RPBE//rev-vdW-DF2 predicts that MoBr* → Mo* + Br* on Mo(321) (remark: no saddle, as the path falls straight to the products) has an energy of the proposed path's top above the adsorbed reactant of 0.10 eV.

optB88-vdW//rev-vdW-DF2 gives the dissociation of Ru(cyclo[C(CH$_2$CH$_2$)CHCHCHCHCH])(CHD)* into Ru(CHD)* and cyclo[C(CH$_2$CH$_2$)CHCHCHCHCH]* on the Ru(10-15) surface (chd: 1,3-cyclohexadiene) (remark: the same calculation in rev-vdW-DF2 missed its lab check; a bond is so stretched that an adsorbate may be little more than its pieces; no saddle, and the path may rise further; the top lies below the separated reactants or products) an energy of the proposed path's top above the adsorbed reactant of -0.02 eV.